Q: What does LAK on r2SCAN geometries give for an O atom (bonded to 2 In and 2 Zn at 1.93 to 2.35 Å) in amorphous indium gallium zinc oxide with an atomic ratio of In:Ga:Zn = 3:1:2 (quenched, defect-free, sample ID 6) (remark: such values missed their lab check; a learned potential made the glass)?
A: The ¹⁷O C_Q is -1.62 MHz.

Q: What does DFT (r2SCAN) give for an O atom (bonded to 2 In and 2 Zn; 3.40 Å from the defect) at interstitial H (charge +1; as a hydroxyl; nearest metals Zn at 2.4 Å, Zn at 2.6 Å, In at 2.6 Å, In at 2.8 Å and In at 3.0 Å) in amorphous indium zinc oxide with an atomic In:Zn ratio of 1:1 (remark: such values missed their lab check; a learned potential made the glass)?
A: The ¹⁷O C_Q is 2.51 MHz and the quadrupolar asymmetry parameter ηQ is 0.51.

Q: What does transition-state theory on r2SCAN on r2SCAN+rVV10 geometries give for one H2O molecule in amorphous SiCN:H dielectric whose H atomic fraction is 39% (represented by Si36N22C28H54) (remark: not checked against measurements; the glass is a bond-switching model; for the intact gas, which may also react with the glass; uncertain by an order of magnitude or more; a real film may be far more permeable)?
A: The median log10 gas permeability over 5 cells (mol·m⁻¹·s⁻¹·Pa⁻¹, dilute limit, 200 °C) is -17.6 and the median log10 gas permeability over 5 cells (mol·m⁻¹·s⁻¹·Pa⁻¹, dilute limit, 400 °C) is -16.7.

Q: What does LC-ωPBE-D3(BJ)/SMD//B3LYP-D4 with no outer waters give for the aqueous conversion of [Ce(H3SiO4)(OH)(H2O)6]⁺ (square antiprismatic, doublet, ligand bound by 1 O, protonated at O ×3) to [Ce(H3SiO4)(OH)(H2O)5]⁺ (capped trigonal prismatic, doublet, ligand bound by 1 O, protonated at O ×3) (balanced by liquid water; ligand, in any protonation state: silicate) (remark: not checked against measurements)?
A: The ΔG° at 25 °C is 4.4 kJ/mol.

Task: estimate the DFT (PBEsol) result for the band of the antisymmetric deformation of SiH3 bonded to Si (4 modes per cell) at the reacting site after the step Si2H6(g) → SiH3* + SiH3* (at the two atoms of one dimer (bare Si and bare Si)) on (2×1)-reconstructed Si0.25Ge0.75(001) surface terminated with hydrogen except at the reaction site (in-plane cell area of 2.5 nm²) (remark: not checked against measurements; the product may have lower forms).
Answer: out-of-plane IR intensity per cell 3.1 km/mol

Q: What does optB88-vdW//rev-vdW-DF2 give for CH3NH adsorbed on Si-terminated ZrSi2(021) (axes c < a < b) (remark: the same calculation in rev-vdW-DF2 missed its lab check)?
A: The formation energy relative to CH4(g), NH3(g) and H2(g) is -0.62 eV.

Q: What does HSE06 on r2SCAN+rVV10 geometries give for Mg/Ti co-substituted wurtzite GaN with cation-site fractions of 4.17% Mg and 4.17% Ti (0 GPa, one Ga44Mg2Ti2N48 quasirandom supercell, lowest of the unconstrained ferroelectric switching paths found, 48 formula units)?
A: The calculated electronic band gap (at the transition state) is 3.24 eV.

Task: estimate the PBEsol (partly with r2SCAN force constants) + T-matrix and Boltzmann transport result for the point defect Zn_i in cubic diamond (C) (net charge -1, 1 unpaired e⁻, 1E20 defects/cc, free-carrier scattering omitted) (remark: the same calculation in r2SCAN missed its lab check on dopants that give free carriers; leaves out scattering by the defect's spin or reorientation; from a small supercell, whose images affect the defect strongly).
Answer: reduction in lattice thermal conductivity at 300 K 80 % and added lattice thermal resistivity Δ(1/κL) at 300 K 1.8 m K/kW

Task: estimate the DFT (PBEsol) result for GaN, layered hexagonal, buckling suppressed by constraint, cation-site dopants Li (12.5%) and Nb (12.5%) (unstressed, disorder represented by a single Ga36Li6Nb6N48 quasirandom cell) (remark: not checked against measurements).
Answer: relative energy (wurtzite phase = 0) 183.6 meV per formula unit

Q: What does rev-vdW-DF2//r2SCAN+rVV10 give for the reaction O-H* + IMe → O* and (IMe·H)* (IMe = 1,3-dimethylimidazol-2-ylidene) on amorphous SiO2 with a methylated surface, used as a model of SiOCH, having 2.8 Si-CH3 and 1.4 OH per square nanometer (A = 1.45 nm² per cell) (remark: r2SCAN+rVV10 missed its lab check on barriers; one patch of a glass that a learned potential made; the slab may have a lower form)?
A: The ΔE‡ (from the adsorbed state) is -0.01 eV and the ETS − E(separated reactants) is -1.25 eV.

Q: What does r2SCAN+rVV10 give for CF2 adsorbed on bare Rh(111) (coverage 1.01 per nm², intact) (remark: this method missed its lab check)?
A: The adsorption energy E_ads (negative = exothermic) is -3.01 eV.

Task: estimate the r2SCAN+SOC + Boltzmann transport with a constant mean free path result for IrCuB [No. 43] (after r2SCAN structural relaxation, unit cell with c < a < b) (remark: the same calculation in r2SCAN missed its lab check).
Answer: ordinary low-field Hall coefficient RH for B ∥ a at 295 K (negative for electrons) 0.926 ×10⁻¹⁰ m³/C, 295 K ordinary Hall coeff. (low field, B along b, − for electrons, + for holes) -2.53 ×10⁻¹⁰ m³/C, low-field ordinary Hall coefficient RH at 295 K for B ∥ c 6.84 ×10⁻¹⁰ m³/C and orientation-averaged normal Hall coefficient at 295 K (low field, negative for n-type conduction) 1.75 ×10⁻¹⁰ m³/C

Q: What does DFT (r2SCAN) give for F at the Σ9 (221)[1-10] symmetric tilt grain boundary in fcc Cu (one solute atom per 0.77 nm²) (remark: not checked against measurements)?
A: The solute energy at the fracture surface, left in place after cleavage, relative to substitutional solution in bulk Cu (negative = segregates) is -2.18 eV.

Task: estimate the r2SCAN-D4//ωB97X-D3(BJ) result for the gas-phase dissociative ionization e⁻ + IrOBr4 → IrBr4 + O⁺ + 2 e⁻ (remark: not checked against measurements; a ground state's spin is unsure).
Answer: thermochemical onset at 0 K 17.18 eV

Task: estimate the r2SCAN + Landauer transport result for the MoSi2(110)/Cl/MoSi2(110) contact (C11b leads, 2.8 Cl atoms/nm²) (bottom-up layer sequence, 0° between close-packed rows) (remark: this method missed its lab check on sharp joins of pure metals; an idealized interface; sensitive to the cell, as the crystal has few channels).
Answer: specific resistance 9.46 fΩ m², average probability of electron reflection 51.7 % and Landauer–Büttiker conductance per unit area 0.05461 ×10¹⁵ S/m²

Task: estimate the r2SCAN-D4//ωB97X-D3(BJ) result for the electron-attachment-induced cleavage of vapor-phase SbHBr2 into neutral SbBr2 and the atomic hydrogen anion (remark: not checked against measurements).
Answer: thermochemical onset at 0 K 1.80 eV

Q: What does DD-r2SCAN give for the point defect Co_Ga in InGaZnO4 [No. 10] (cation-ordered cell, minimum-energy defect configuration for every charge state) (remark: the spin is unsure; the supercell may bias an open shell's anisotropy; not checked against measurements)?
A: The lowest principal value of the force dipole tensor at defect charge q = +1, Fermi level at the top of the valence band (positive when it dilates the crystal) is -0.9 eV, the P2 (principal elastic dipole components ordered P1 ≤ P2 ≤ P3, positive = expansive), q = +1, EF = E_VBM is -0.5 eV and the P1 in the +1 charge state for EF = Ev (elastic dipole principal values ordered P1 ≥ P2 ≥ P3, positive for dilatation of the crystal) is 1.0 eV.

Q: What does hybrid DFT (HSE06) give for oxygen interstitial close to the amorphous Al2O3/amorphous InGa3Zn2O8 interface (0.9 Å into the amorphous InGa3Zn2O8 from interface 2, bonded to 1 Al + 1 In + 1 O at charge +2, bonded to 1 Ga + 1 In + 1 Zn at charge -2, Fermi level at the VBM of amorphous InGa3Zn2O8, against O2 molecules) (remark: one site in one model; includes a wider rearrangement of the stack; the defect moves or rebonds away from this site; not converged with the cell's size; its depth differs with its charge; not checked against measurements)?
A: The defect formation energy E_f for q = -1 is 3.13 eV and the defect formation energy E_f for q = -2 is 4.24 eV.

Task: estimate the PBE0-D3(BJ)//ωB97X-D3(BJ) result for the InHF⁺ + Cl + 2e⁻ channel in electron ionization of gaseous InHFCl (remark: not checked against measurements).
Answer: thermochemical onset at 0 K 11.56 eV

Q: What does HSE06 (relaxed in HSE06) give for a substitutional H on an O site in amorphous indium gallium oxide (In/Ga = 3/1) (at EF = E_CBM, against ½O2 and ½H2) (remark: a learned potential made the glass; not checked against measurements; some of its traps are shallow in r2SCAN, and may ionise in a larger cell)?
A: The site-to-site variation (standard deviation) of ΔHf for the defect with charge -1 is 0.54 eV.

Task: estimate the LAK + Landauer transport result for P substituting for Al at the Σ5 (310)[001] symmetric tilt grain boundary in CsCl-type RuAl (3.55 solute atoms per nm²) (remark: the same calculation in r2SCAN missed its lab check on pure metals' clean boundaries; may not be converged).
Answer: increase in resistance-area product over the clean boundary 0.27 fΩ m², specific resistance 2.84 fΩ m², average probability of electron reflection 78.7 % and Landauer–Büttiker conductance per unit area 0.2773 ×10¹⁵ S/m²

Q: What does binary-encounter-Bethe (BEB) theory on Hartree-Fock orbitals with an ωB97M-V threshold give for gaseous Zn(OH)(hfac) (name: (hexafluoroacetylacetonato)(hydroxo)zinc) (remark: not checked against measurements)?
A: The total ionization cross section at an incident electron energy of 12 eV is 0.178 Å², the total ionization cross section at an incident electron energy of 15 eV is 0.788 Å², the total ionization cross section at an incident electron energy of 20 eV is 2.55 Å², the total ionization cross section at an incident electron energy of 30 eV is 7.71 Å², the total ionization cross section at an incident electron energy of 50 eV is 14.1 Å² and the total ionization cross section at an incident electron energy of 70 eV is 17.0 Å².

Task: estimate the r2SCAN+rVV10 result for wurtzite AlN with Mg on 16.7% of the cation sites and Zr on 16.7% of the cation sites ((0001) film at 0% biaxial strain, one quasi-random Al32Mg8Zr8N48 cell).
Answer: volume per cation site 22.95 Å3, lattice constant ratio (c/a) 1.554, average internal cell parameter u, in units of c 0.3905 and half the trace of the in-plane stress tensor (tensile positive) 0.0 GPa

Q: What does ωB97X-D3(BJ) give for gaseous YCl3(SMe2)⁺ (doublet, cation of: trichloro(dimethyl sulfide)yttrium)?
A: The q_Hirshfeld(Y) is 0.85 e, the lowest net atomic charge on Cl from Hirshfeld population analysis is -0.24 e, the maximum Hirshfeld atomic charge q_max(Cl) is -0.14 e, the Hirshfeld charge on the dimethyl sulfide ligand is 0.78 e, the Hirshfeld spin population on the Y atom is 0.01 and the lowest Hirshfeld spin population on a single Cl atom is 0.00.